Within r²SCAN, a Zn atom (bonded to 4 O; 2.53 Å from the defect) at interstitial H (charge +1; as a hydroxyl; nearest metals In at 2.4 Å, Zn at 2.4 Å, Zn at 2.5 Å, Zn at 2.6 Å and Zn at 2.7 Å) in a-In–Ga–Zn–O with cation ratio In:Ga:Zn = 2:1:3 (remark: such values missed their lab check; a learned potential made the glass) is found to have a ⁶⁷Zn quadrupole coupling C_Q (eQV_zz/h) of -10.7 MHz and a quadrupole asymmetry parameter η of 0.18.
A H interstitial next to Se at a substitutional site (H<sub>i</sub>–Se<sub>Si</sub>) in silicon (charge 0, spin 1/2, about C3v symmetry, nucleus: Si with 4 Si at 2.35 to 2.36 Å, 5.84 Å from the atom with the most spin, mean of 3 alike) was studied in r²SCAN on HSE06 geometries (remark: the cell is far too small for this state), where its net spin within the atom's Voronoi cell equals 0.005 electrons.
Sc incorporated on the Mo sublattice (Sc<sub>Mo</sub>) in molybdenite (molybdenum disulphide) (P6<sub>3</sub>/mmc) (atoms exchanged with reservoirs of the pure elements) was studied in HSE (remark: a hybrid suits this metal reservoir poorly; not checked against measurements), where its formation energy for E<sub>F</sub> in the middle of the band gap equals -0.19 eV.
A missing Hf atom next to Nb incorporated on the Hf sublattice (v<sub>Hf</sub>–Nb<sub>Hf</sub>) in monoclinic hafnia (P2<sub>1</sub>/c) (charge state -3) was studied in r²SCAN (remark: such values missed their lab check), where its O 1s XPS binding energy shift from the pristine host (initial-state approximation, one atom 3.2 Å away from the defect center) equals -1.21 eV, its O 1s XPS binding energy shift from the pristine host (initial-state approximation, one atom 3.3 Å away from the defect center) equals -0.73 eV, its O 1s binding energy shift from the defect-free crystal in the initial-state approximation, for one atom 3.5 Å from the defect centre (lower value of 2 site types at this distance) equals -1.31 eV, its initial-state O 1s core-level shift (CLS, binding-energy scale) from pristine bulk for one atom in the shell 3.5 Å from the defect center, higher in value of the shell's 2 site classes equals -0.61 eV, its O 1s XPS binding energy shift from the pristine host (initial-state approximation, one atom 3.9 Å away from the defect center) equals -0.51 eV and its O 1s XPS binding energy shift from the pristine host (initial-state approximation, one atom 4.0 Å away from the defect center) equals -1.29 eV.
Within LAK on r²SCAN geometries, an O atom (neighbours In at 2.10 Å (which has 5 O), In at 2.16 Å (5 O), In at 2.20 Å (5 O), In at 2.62 Å (6 O); 2.66 Å from the defect) at an O vacancy holding one H (charge +1; as H on metal; the missing O was bonded to 2 In and 2 Zn; nearest metals Zn at 2.0 Å, In at 2.1 Å, Zn at 2.1 Å, In at 2.5 Å and Zn at 2.9 Å) in In-Zn-O in the amorphous phase (In:Zn at. ratio 1:2) (remark: such values missed their lab check; a learned potential made the glass) is found to have an oxygen-17 quadrupolar coupling C_Q of -1.53 MHz and a quadrupole asymmetry parameter η of 0.63.
The band of the C-C stretch of CH3 bonded to C (mixed with the rock of CH3 bonded to C; the higher in wavenumber of 2 such; one mode per cell) at the reacting site before the step O-Hf(NEtMe)(OH)2* + H2O → O-Hf(OH)3* + HNEtMe (earlier: Hf(NEtMe)4 binds at O-H and loses NEtMe as HNEtMe, then H2O replaces the grafted group's NEtMe with OH, releasing HNEtMe (twice)) on (101)-oriented alpha-cristobalite SiO<sub>2</sub> with 4.9 Q3 Si-OH surface sites per nm² (cell covering 1.6 square nanometres) was studied in GGA-PBEsol (remark: not checked against measurements), where its integrated IR absorption intensity per cell, polarised along the surface normal equals 0.6 km/mol.
Within GGA-PBEsol, a 4-atom Mg cluster on bare C54-TiSi2(001) (unreacted with the surface) (remark: the same calculation in r2SCAN+rVV10 missed its lab check; rests on an intact structure that is metastable against reacting with the surface; the thin slab distorts; the surface is metastable, as it has a lower form) is found to have a heaped or upright minus flat-lying energy difference of 1.01 eV.
Within HSE06 on r²SCAN+rVV10 geometries, wurtzite Al0.75Sc0.25N with P on 4.17% of the anion sites (stress-free, one quasi-random Al36Sc12P2N46 cell, lowest unconstrained path found for polarization reversal in 48 formula units) (remark: not checked against measurements) is found to have a ferroelectric switching barrier of 74.7 meV per formula unit.
An O atom (neighbours Ga at 1.83 Å (which has 4 O), Ga at 1.92 Å (4 O), Ga at 1.98 Å (5 O); 1.82 Å from the defect) at an O vacancy (charge +2; the missing O was bonded to 3 Ga; nearest metals Ga at 2.0 Å, Ga at 2.2 Å, Ga at 2.6 Å, Ga at 3.1 Å and Ga at 3.4 Å) in amorphous Ga2O3 (1 eV broadening, energy scale calibrated to ZnO's measured peak) was studied in LAK with a full core hole on r²SCAN geometries (remark: not checked against measurements; a learned potential made the glass), where its O K-edge σ<sub>abs</sub> at peak 1 of 3 equals 1.10 Mb, its X-ray absorption cross-section σ at the 2nd of 3 O K-edge peaks equals 0.80 Mb and its absolute height of the 3rd of 3 oxygen K-edge absorption peaks equals 0.39 Mb.
An O atom (bonded to 1 In and 3 Zn; to 1 In and 4 Zn without the defect; 2.31 Å from the defect) at an O vacancy (charge +2; the missing O was bonded to 4 Zn; nearest metals Zn at 2.0 Å, Zn at 2.1 Å, Zn at 2.3 Å, Zn at 2.5 Å and Zn at 3.3 Å) in amorphous In-Zn oxide (In:Zn = 1:5) was studied in r²SCAN (remark: not checked against measurements; a learned potential made the glass; includes a lasting rearrangement of the glass; without the cell's charged background, about 0.2 eV higher per unit of positive charge; with the core hole its sign may differ), where its initial-state O 1s binding energy relative to the average for oxygen in the defect-free film equals 0.19 eV and its initial-state chemical shift of the O 1s XPS binding energy from the same atom's defect-free value equals 0.42 eV.
Ag incorporated on the Ir sublattice (Ag<sub>Ir</sub>) in IrAl (Pm-3m) was studied in PBEsol on r²SCAN geometries (remark: not checked against measurements), where its Ag impurity formation energy, referenced to bulk Ag and bulk Ir equals 2.06 eV.
Within LAK with a full core hole on r²SCAN geometries, an O atom (neighbours Ga at 1.86 Å (which has 4 O), Zn at 2.01 Å (3 O), Zn at 2.04 Å (4 O), In at 2.56 Å (6 O); 2.45 Å from the defect) at an O vacancy (charge +2; the missing O was bonded to 2 Ga and 2 Zn; nearest metals Zn at 2.1 Å, Ga at 2.3 Å, Ga at 2.4 Å, Zn at 2.4 Å and Ga at 2.9 Å) in amorphous InGaZnO4 of low density (5.53 g/cm³) (1 eV broadening, energy scale calibrated to ZnO's measured peak) (remark: not checked against measurements; a learned potential made the glass) is found to have an O K-edge σ<sub>abs</sub> at peak 1 of 2 of 1.03 Mb and a X-ray absorption cross-section σ at the 2nd of 2 O K-edge peaks of 0.63 Mb.
Within ωB97M-V//ωB97X-D3(BJ), the gas-phase ligand exchange ScBr3 + SiCl4 → ScBr2Cl + SiBrCl3 (remark: not checked against measurements) is found to have an activation enthalpy at 298 K relative to the separated reactants on the singlet surface of 43.2 kJ mol⁻¹.
Within GGA-PBEsol, polar orthorhombic (Pca21) Hf0.5Zr0.5O2 with uncompensated vacancies on 3.12% of the O sites ((111) film at +2% biaxial strain, one quasi-random Hf16Zr16O62 cell, uniform polarization reversal through the tetragonal structure) (remark: the same calculation in r2SCAN+rVV10 missed its lab check; the tetragonal structure is distorted; real films switch at far lower fields) is found to have a forward-switching intrinsic E<sub>c</sub>, from the steepest gradient of the energy–polarization path of 12.7 MV/cm and an intrinsic coercive field from the maximum slope of the switching path, backward of 14.0 MV/cm.
An ordered monolayer of the phosphonic acid C10H6F17O3P (R-PO(OH)2 → RPO3H* + H*, R = 1H,1H,2H,2H-perfluorodecyl, H* on a surface anion) on bare SnO<sub>2</sub>(110) in the rutile structure (2-molecule cell, 1.86 molecules/nm²) was studied in rev-vdW-DF2 (remark: this kind of calculation missed its lab check; sensitive to the slab's thickness; such changes were mostly too negative; protons moved, so the layer isn't quite the equation's product), where its coating-induced work function change Δφ from the vacuum level shift under flat-band conditions equals -0.04 eV.
Within PBEsol on r²SCAN geometries, Zn incorporated on the Ta sublattice (Zn<sub>Ta</sub>) in Ta<sub>4</sub>N<sub>5</sub> (I4/m) (remark: not checked against measurements) is found to have a Zn impurity formation energy, referenced to bulk Zn and bulk Ta of 3.29 eV.
An O atom (bonded to 1 In, 2 Ga and 1 Zn; 2.51 Å from the defect) at an O vacancy holding one H (charge -1; as H on metal; the missing O was bonded to 1 In, 1 Ga and 1 Zn; nearest metals Zn at 2.2 Å, Ga at 2.2 Å, In at 2.5 Å, Ga at 2.8 Å and Zn at 3.1 Å) in a-In–Ga–Zn–O with cation ratio In:Ga:Zn = 1:4:1 was studied in r²SCAN (remark: such values missed their lab check; a learned potential made the glass; it may ionize in a larger cell; metals trap two of the electrons, and in HSE06 such forms are almost never as stable as charge +1), where its oxygen-17 quadrupolar coupling C_Q equals -1.47 MHz and its quadrupole asymmetry parameter η equals 0.83.
the reaction Cu(P(CH3)3)(acac)* → Cu(P(CH3)3)* + acac* on Al-terminated θ-CuAl2(001) precovered with 10.9 Al per nm² (1.83 nm² cell, acac: acetylacetonate) was studied in rev-vdW-DF2 (remark: this method puts whole depositions too far uphill; the surface itself rearranges; an adsorbed state may be short-lived; it may split as it lands; the layer rearranges into a higher form than its reference, and a lower one may exist), where its ΔE of reaction with adsorbates at infinite separation equals -1.44 eV.
An O atom (bonded to 1 In and 2 Ga at 1.81 to 2.06 Å) in amorphous In-Ga oxide (In:Ga = 1:2) (defect-free, quenched sample 7) was studied in r²SCAN (remark: such values missed their lab check; a learned potential made the glass), where its oxygen-17 quadrupolar coupling C_Q equals 5.38 MHz and its quadrupole asymmetry parameter η equals 0.20.
Within r²SCAN, a H interstitial next to C incorporated on the O sublattice (H<sub>i</sub>–C<sub>O</sub>) in HZO (Pc) (O site, CN = 2 Hf + 1 Zr, ⟨d⟩ = 2.11 Å, M = 1 μB (q = 0) and 0 μB (q = -1), metastable geometry for q = -1) (remark: one charge is never the lowest (negative U); such values missed their lab check) is found to have a Franck–Condon energy E<sub>FC</sub> in final charge state 0, from the ground-state geometry of initial charge state -1 of 1.03 eV, a dimensionless Huang–Rhys coupling constant S for the defect relaxing in charge state 0 from its charge -1 geometry of 26, a ħΩ (charge 0, 0/-1 configuration coordinate) of 33 meV, a Franck–Condon energy E<sub>FC</sub> in final charge state -1, from the ground-state geometry of initial charge state 0 of 1.07 eV, a dimensionless Huang–Rhys coupling constant S for the defect relaxing in charge state -1 from its charge 0 geometry of 27 and a ħΩ (charge -1, 0/-1 configuration coordinate) of 33 meV.
Within r²SCAN+rVV10 on r²SCAN geometries, an extra Co atom in borophosphosilicate glass with three B and two P to 14 Si (charge 0, mean over cells) (remark: not checked against measurements; the glass is a bond-switching model) is found to have a barrier to diffuse 10 Å from its lowest-energy site of 2.13 eV.
dissociation of adsorbed H<sub>2</sub>O<sub>2</sub> into 2 adsorbed OH on Pt(111) was studied in harmonic transition-state theory on rev-vdW-DF2 (remark: this method missed its lab check on barriers), where its log10 k<sub>fwd</sub> (s⁻¹) at 200 °C equals 11.1, its log10 k<sub>fwd</sub> (s⁻¹) at 300 °C equals 11.4, its log10 k<sub>fwd</sub> (s⁻¹) at 400 °C equals 11.6, its lg(k<sub>rev</sub>/s⁻¹) at 300 °C, site-normalised, unit coverages equals -1.6 and its log10 of the reactive sticking coefficient at 300 °C equals -0.3.
Within binary-encounter-Bethe (BEB) theory on G0W0 levels//ωB97X-D3(BJ), gaseous Al(MeCp)Me2 (name: dimethyl(methylcyclopentadienyl)aluminium) (remark: not checked against measurements) is found to have a total ionisation cross section σ<sub>ion</sub> for 10 eV electrons of 0.518 Å², a total ionisation cross section σ<sub>ion</sub> for 12 eV electrons of 1.67 Å², a total ionisation cross section σ<sub>ion</sub> for 15 eV electrons of 4.41 Å², a total ionisation cross section σ<sub>ion</sub> for 20 eV electrons of 10.1 Å², a total ionisation cross section σ<sub>ion</sub> for 30 eV electrons of 18.0 Å² and a total ionisation cross section σ<sub>ion</sub> for 50 eV electrons of 24.0 Å².
layered hexagonal AlN alloyed with Zn and Hf (16.7% and 16.7% of the cation sublattice, respectively), flat layers imposed (in-plane lattice fixed to that of wurtzite (0001) at +2% biaxial strain, one Al<sub>32</sub>Zn<sub>8</sub>Hf<sub>8</sub>N<sub>48</sub> special quasirandom structure) was studied in r²SCAN+rVV10, where its effective coordination number around N equals 3.8 and its mean bond distance of N to its bonded neighbours equals 1.924 Å.